Te on O's site in monoclinic ZrO2 (P21/c) (charge -1, spin 1/2, on the O site with 3 Zr at a mean 2.09 Å, about C1 symmetry, nucleus: Te with 4 Zr at 2.60 to 2.93 Å and 5 O at 2.71 to 2.99 Å, part of the defect, 2.6 Å from the atom with the most spin) was studied in HSE06 hybrid DFT, where its integrated spin magnetization in the atom's Voronoi volume equals 0.009 electrons, its s-projected spin magnetization within the atom's PAW sphere equals -0.001 electrons, its atomic p spin population ρp (PAW sphere) equals -0.007 electrons and its integrated d spin density inside the atomic PAW sphere equals 0.007 electrons.
Within PBEsol on HSE06 geometries, a F dopant on a C site neighboring a vanadium dopant on a Si site in 4H-SiC (4H polytype, charge -1, spin 3/2, on the hexagonal site of Si and the quasi-cubic site of C, about Cs symmetry, nucleus: V with 1 F at 1.97 Å and 3 C at 2.04 to 2.13 Å, part of the defect and with the most spin) is found to have an integrated spin magnetization in the atom's Voronoi volume of 2.033 electrons.
The Pd_{Sn} defect in rutile SnO₂ (#136) (charge +1, spin 1/2, about C2v symmetry, nucleus: Pd with 6 O at 1.95 to 2.00 Å, part of the defect, 1.95 Å from the atom with the most spin) was studied in DD-PBE0 on HSE06 geometries, where its integrated spin magnetization in the atom's Voronoi volume equals 0.147 electrons.
The (Al_{Hf}–W_{Hf}) defect complex in baddeleyite-type HfO₂ (charge -2, spin 3/2, about C1 symmetry, nucleus: Hf with 7 O at 2.02 to 2.27 Å, 3.36 Å from the atom with the most spin) was studied in DD-PBE0 on HSE06 geometries, where its integrated spin magnetization in the atom's Voronoi volume equals 0.011 electrons.
Within HSE06 hybrid DFT, the W_{Hf} defect in ordered Hf₀.₅Zr₀.₅O₂ (#7) (polar orthorhombic phase, Hf and Zr in alternate (001) planes, charge +1, spin 1/2, about C1 symmetry, nucleus: Zr with 7 O at 2.03 to 2.28 Å, 3.49 Å from the atom with the most spin) is found to have an integrated spin magnetization in the atom's Voronoi volume of 0.002 electrons, a s-projected spin magnetization within the atom's PAW sphere of 0.001 electrons and an integrated d spin density inside the atomic PAW sphere of 0.001 electrons.
Au on Ga's site in zinc-blende GaP (F-43m) (charge -1, spin 1/2, about Cs symmetry, nucleus: P with 4 Ga at 2.36 to 2.38 Å, 7.69 Å from the atom with the most spin, mean of 2 alike) was studied in DD-PBE0 on HSE06 geometries, where its integrated spin magnetization in the atom's Voronoi volume equals 0.024 electrons.
Within r2SCAN on HSE06 geometries, the Co_{Hf} defect in zircon-type HfSiO₄ (charge 0, spin 5/2, about Cs symmetry, nucleus: O with 1 Si at 1.63 Å, 1 Co at 1.98 Å and 1 Hf at 2.23 Å, 1.98 Å from the atom with the most spin) is found to have an integrated spin magnetization in the atom's Voronoi volume of 0.137 electrons.
Within PBEsol on HSE06 geometries, Sn on Y's site in cubic Y2O3 (Ia-3) (charge 0, spin 1/2, on the Y site with 6 O at a mean 2.28 Å, about S6 symmetry, nucleus: Sn with 6 O at 2.27 to 2.28 Å, part of the defect and with the most spin) (remark: this charge is never the stable one) is found to have an integrated spin magnetization in the atom's Voronoi volume of 0.296 electrons.
In on P's site in zinc-blende InP (F-43m) (charge 0, spin 1, about C3v symmetry, nucleus: P with 4 In at 2.53 to 2.56 Å, 4.34 Å from the atom with the most spin, mean of 3 alike) was studied in DD-PBE0 on HSE06 geometries, where its integrated spin magnetization in the atom's Voronoi volume equals 0.030 electrons.
Within DD-PBE0 on HSE06 geometries, Ga on As's site next to S on As's site in zinc-blende GaAs (F-43m) (charge 0, spin 1/2, about C1 symmetry, nucleus: As with 4 Ga at 2.45 to 2.49 Å, 3.94 Å from the atom with the most spin) (remark: sensitive to the k-mesh) is found to have an integrated spin magnetization in the atom's Voronoi volume of 0.063 electrons.
The (Y_{La}–V_{O}) defect complex in hexagonal La₂O₃ (#164) (charge -1, spin 1/2, on the O site with 6 La at a mean 2.73 Å, about C1 symmetry, nucleus: La with 7 O at 2.37 to 2.91 Å, 3.73 Å from the atom with the most spin) was studied in r2SCAN on HSE06 geometries (remark: this charge is never the stable one; the defect's images may have set the spin's place), where its integrated spin magnetization in the atom's Voronoi volume equals 0.077 electrons.
Within PBEsol on HSE06 geometries, the (S_{N}–Si_{Al}) defect complex in w-AlN (charge +1, spin 1/2, about Cs symmetry, nucleus: Si with 3 N at 1.77 to 1.78 Å and 1 S at 2.30 Å, part of the defect and with the most spin) is found to have an integrated spin magnetization in the atom's Voronoi volume of 0.348 electrons.
The (P_{Si}–Ti_{Si}) defect complex in β-Si₃N₄ (charge 0, spin 1/2, about C1 symmetry, nucleus: Si with 4 N at 1.67 to 1.74 Å, 2.98 Å from the atom with the most spin) was studied in DD-PBE0 on HSE06 geometries, where its integrated spin magnetization in the atom's Voronoi volume equals 0.005 electrons.
The Ir_{Al} defect in sapphire (Al₂O₃) (charge +3, spin 3/2, about C3 symmetry, nucleus: Ir with 6 O at 1.87 to 1.94 Å, part of the defect and with the most spin) was studied in HSE06 hybrid DFT, where its integrated spin magnetization in the atom's Voronoi volume equals 1.559 electrons, its s-projected spin magnetization within the atom's PAW sphere equals 0.087 electrons, its atomic p spin population ρp (PAW sphere) equals 0.010 electrons and its integrated d spin density inside the atomic PAW sphere equals 1.583 electrons.
Within PBEsol on HSE06 geometries, the (S_{Si}–Hᵢ) defect complex in diamond cubic Si (#227) (charge 0, spin 1/2, about C3v symmetry, nucleus: Si with 4 Si at 2.35 to 2.36 Å, 5.88 Å from the atom with the most spin, mean of 3 alike) (remark: the cell is far too small for this state) is found to have an integrated spin magnetization in the atom's Voronoi volume of 0.005 electrons.
Within PBEsol on HSE06 geometries, the Se_{Si} defect in zincblende Si₀.₅Ge₀.₅ (an ordered alloy, charge +1, spin 1/2, about Td symmetry, nucleus: Se with 4 Ge at 2.59 to 2.60 Å, part of the defect, 2.59 Å from the atom with the most spin) is found to have an integrated spin magnetization in the atom's Voronoi volume of 0.051 electrons.